Q: What does PBEsol give for Al4Au5RhFe2 (space group I4/mmm, tetragonal)?
A: The magnetic moment per atom is 0.46 μB per atom.

Q: What does r2SCAN+rVV10 give for a CoNa3O2(100) slab (space group P4_2/mnm, tetragonal) (13.9 Å thick)?
A: The magnetic moment per atom is 0.33 μB per atom.

Task: estimate the PBEsol result for double perovskite MoNiBa2O6.
Answer: magnetic moment per atom 0.20 μB per atom

Q: What does HSE06 give for a (001) film of EuCrO3 (about 8 Å thick) (remark: not the ground state)?
A: The magnetic moment per atom is 1.80 μB per atom.

Q: What does rSCAN give for Fe7Co (space group P4/mmm)?
A: The magnetic moment per atom is 2.51 μB per atom.

Q: What does r²SCAN give for the (11-20) surface of BaMnWO6 (space group P312) (5.1 Å film)?
A: The magnetic moment per atom is 0.33 μB per atom.

Task: estimate the HISS result for a CrFrSe2(11-20) slab (space group R-3m, rhombohedral) (3.9 Å thick).
Answer: magnetic moment per atom 0.75 μB per atom

Task: estimate the HISS result for the (010) facet of blossite (V2Cu2O7) (10.2 Å thick) (remark: not the ground state).
Answer: magnetic moment per atom 0.18 μB per atom